First-principles data

With DFT-LDA, we obtain for monoclinic S2 Se3 Te1 W3 (space group Cm, monoclinic) (remark: doubtful: it includes the strain energy of another functional's geometry) an energy of mixing from W3S5Te and W3Se5Te in the Cm structure of 4.674 meV/atom.